crystal & system & theory & remark & electric quadrupole interaction constant C_Q(⁶⁷Zn) [MHz] \\
\hline
non-crystalline InGaZnO$_{4}$ formed by cooling at 3 kelvin per picosecond & Zn atom (bonded to 4 O; to 5 O without the defect; 2.45 Å from the defect) at interstitial H (charge -1; as H on metal; nearest metals In at 1.7 Å, Zn at 2.5 Å, Ga at 2.7 Å, Ga at 2.7 Å and Ga at 3.6 Å) & LAK on r2SCAN geometries & such values missed their lab check; a learned potential made the glass; usually not the lowest form at this charge; includes a lasting rearrangement of the glass & 30.4 \\